First-principles data

We ran hybrid DFT (HSE06) on a Co$_\text{Zr}$ center in monoclinic zirconia in #14 (charge 0, spin 5/2, about C1 symmetry, nucleus: O with 3 Zr at 2.13 to 2.30 Å and 1 Co at 2.15 Å, 2.15 Å from the atom with the most spin) and found that its N$_{p}$↑ − N$_{p}$↓ in the atom's PAW sphere is 0.065 electrons.

We ran hybrid DFT (HSE06) on Si on Ge's site next to Y on Ge's site in α-quartz GeO2 in P3121 (charge 0, spin 1/2, about C1 symmetry, nucleus: O with 1 Ge at 1.80 Å and 1 Y at 2.48 Å, with the most spin) (remark: a lower, rearranged state exists) and found that its N$_{p}$↑ − N$_{p}$↓ in the atom's PAW sphere is 0.726 electrons.